Compound; System; Functional; Remark; Substitution energy (Mo taken from solid Mo, N returned to gaseous NH3 minus 3/2 H2) [eV]
Mo in place of one N atom 4.3 Å below the TiN(100) surface; molybdenum relaxes away from the ideal site; r2SCAN+rVV10 on rescaled rev-vdW-DF2 geometries; the same calculation in rev-vdW-DF2 missed its lab check on pure metals; 10.41